When rhombohedral chromium tantalum carbide (CrTaC₂) (R3̄m, #166) (spins ferromagnetic) is calculated with r²SCAN, the magnetic moment is 0.6 Bohr magnetons per atom.

We ran GGA-PBEsol on monoclinic Na₂Fe₃P₂Cl₂ (C2/c, #15) and found that its magnetic moment is 0.7 Bohr magnetons per atom.

When orthorhombic manganese cobalt nitride (Mn₅Co₃N₂) (Pmm2, #25) (+3.6% shear strain between [010] and [100]) is calculated with LDA (remark: doubtful), the magnetic moment is 0.7 Bohr magnetons per atom.

We ran GGA-PBE on monoclinic intermetallic CoNiCuSn (P2₁/m, #11) (-1.5% uniaxial strain along [001]) and found that its magnetic moment is 0.3 Bohr magnetons per atom.